First-principles data

| crystal | symmetry | method | remark | result | experiment |
|---|---|---|---|---|---|
| tetragonal Li2HgSiTe4 | I-42m, tetragonal | G0W0 with spin-orbit coupling | - | theoretical band gap 1.72 eV | - |
| triclinic KBi2ScTiOs2O12 | P1, triclinic | HSE | - | volume 13.0 Å³ per atom | - |
| monoclinic MnGeO4 | P2/c, monoclinic | HSE | - | theoretical least direct gap 3.05 eV | - |
| orthorhombic manganese(IV) oxide | Pbcn, orthorhombic | r²SCAN | - | density 5.33 g/cm³; energy above competing phases 16 meV/atom; cohesive energy 4.96 eV/atom | MnO2 (phase not stated): cohesive energy 1299.1 kJ/mol (298 K); MnO2 (tetragonal, P42/mnm): density 5.08 g/cm³ (298 K) |
| tetragonal Mg2VRh5B2 | P4/mbm, tetragonal | r²SCAN | the magnetic order is undecided | net magnetic moment 0.00 μB per atom | - |
| tetragonal Mn3Sb2 | P4_2/mcm, tetragonal | r²SCAN | - | formation energy -0.14 eV per atom | - |
| tetragonal SrLa2Al2TiO9 | I4/mmm, tetragonal | HSE | - | net magnetic moment 0.00 μB per atom | - |
| rhombohedral Fe3GaAl | R-3m, rhombohedral | r²SCAN | - | net magnetic moment 1.29 μB per atom | - |